Computed values

CaAl2Se4 (space group Cccm)
functional: the Wannier-Mott model (on r2SCAN's masses and permittivity)
remark: by the Wannier-Mott model
computed binding energy of the exciton associated with the optical gap: 0.14 eV

CsPb₂Nb₃O₁₀ (space group Pmc2₁)
functional: the Wannier-Mott model (on r2SCAN's masses and permittivity)
remark: by the Wannier-Mott model
computed binding energy of the exciton associated with the optical gap: 0.30 eV

TlBa₂NbO₆ (space group Fm3̄m)
functional: the Wannier-Mott model (on r2SCAN's masses and permittivity)
remark: by the Wannier-Mott model
computed binding energy of the exciton associated with the optical gap: 0.15 eV

baddeleyite-type NbON (space group P21/c)
functional: the Wannier-Mott model (on r2SCAN's masses and permittivity)
remark: by the Wannier-Mott model
computed binding energy of the exciton associated with the optical gap: 0.08 eV

W2PSe4Cl3 (space group R3)
functional: the Wannier-Mott model (on r2SCAN's masses and permittivity)
remark: by the Wannier-Mott model
computed binding energy of the exciton associated with the optical gap: 0.13 eV